DFT results

Q: What does dielectric-dependent range-separated hybrid r2SCAN give for a neighbouring Nb_W + O_Se defect pair in a free-standing 2H-WSe2 monolayer (remark: a charge is only barely stable)?
A: The favoured charge state q for EF in the middle of the gap is -1 e, the maximum stable charge state is 1 e and the most negative thermodynamically stable charge is -1 e.

Q: What does DFT-r2SCAN give for an O vacancy near the interface of Hf0.5Zr0.5O2/SiO2 on Si(001) (2.2 Å into the amorphous SiO2 from interface 4, the lower (001) face of Si against SiO2, at a site bonded to 2 Si, Fermi level at the VBM of Si, against O2 molecules) (remark: one site in one model; not checked against measurements)?
A: The ΔEf, charge state +1 is 5.89 eV and the ΔEf, charge state 0 is 5.30 eV.

Q: What does LDA on r2SCAN+rVV10 geometries give for an unsupported (101) nanosheet comprising 6 cationic layers of t-ZrO2 (P42/nmc) (hkl for a, b, c = 3.6, 3.6, 5.2 Å, (1×2) lateral supercell, no adsorbates, 2 Al_Zr and 1 V_O in each 91 Å² surface cell, dopants in the first subsurface cation layer) (remark: not checked against measurements; includes a move of the O vacancy to the surface)?
A: The solution energy relative to corundum and monoclinic ZrO2 is 0.572 eV per Al and the change in vacuum-level offset upon doping (face nearer the dopants minus far face) is -0.49 eV.

Task: estimate the r2SCAN+rVV10 result for the ligand transfer F* + SiCl3(CH3) → Cl* + SiFCl2(CH3), which hands Cl to a top Hf atom (originally bonded to 5 F and 1 O) on non-crystalline HfO2 with 6.7 F atoms per square nanometre (surface area of 1.19 nm² per cell) (remark: this method missed its lab check on barriers; one patch of a glass that a learned potential made; the barrier may be largely the molecule's release from another site; the surface is metastable, as it has a lower form).
Answer: intrinsic activation energy (relative to the adsorbed reactant) 0.85 eV, ETS − E_separated reactants 0.07 eV, reverse barrier height referenced to the adsorbed products 0.83 eV and overall barrier including desorption (largest rise from any state to a later one) 0.85 eV